Calculated properties

At the r2SCAN level, GaN (P63mc) with Ti on 6.25% of the Ga sites (2.7×10²¹ cm⁻³) (periodic array of neutral dopants, at the undoped r2SCAN lattice, site symmetry m, no spin-orbit coupling) (remark: not checked against measurements; another form is close in energy, and other methods may prefer it; dopant states pin the Fermi level, so the carrier count is an estimate) shows a band centre of the lowest spin-majority Ti d band within the conduction band, measured from the valence band maximum of 3.31 eV, a bottom of the lowest majority-spin Ti d level in the conduction band, above the valence band edge of 2.93 eV, a top of the lowest spin-majority Ti d-derived band in the CB, measured from the VBM of 3.79 eV, a filling fraction of the lowest majority-spin Ti d level resonant with the conduction band of 46 % and a localisation on the Ti atom of the lowest majority-spin Ti d band in the conduction band of 82 %.